Simulation summary

HfF4 (100) surface, ligand transfer F* + HCOOH → HCOO* + HF, which hands HCOO to a top Hf atom (originally bonded to 6 F), periodic surface cell, 1.52 nm² in area by r2SCAN+rVV10 => interatomic O-Hf distance in the activated complex (bond made by the reaction) 2.18 Å, interatomic H-F distance in the activated complex (bond made by the reaction) 1.03 Å, hydrogen-oxygen distance in the transition-state geometry, for the bond that breaks 1.38 Å, fluorine-hafnium distance in the transition-state geometry, for the bond that breaks 2.15 Å, ω_imag at the TS, lower bound on its absolute value 260 cm^-1